DFT results

GW (G₀W₀@LDA) predicts that ordered Sn0.5Si0.5O2 in Cmmm, No. 65 has a computed band gap Eg of 4.33 eV. MACE-MPA-0 (machine-learned potential) predicts that SnGe2N4 in Pm, No. 6 (remark: without LO-TO splitting) has a highest optical phonon frequency at Γ of 806 1/cm.